First-principles data

Si(Hf) substitutional point defect at the 180° domain wall with (010) wall plane in FE orthorhombic Pca2_1 HfO₂, with the tetragonal pattern kept and the polar layers in register, at -1% biaxial strain across the polar axis, charge 0, defect at (0, 0, 0) of the non-polar parent's cell, one defect per 53 Å² of wall by r2SCAN+rVV10 -> shortest bond of Si (at its best place at the wall) 1.67 Å, Bader charge of Si (at its best place at the wall) 3.30 e, shortest bond of Si (in its preferred domain) 1.68 Å, Bader charge of Si (in its preferred domain) 3.28 e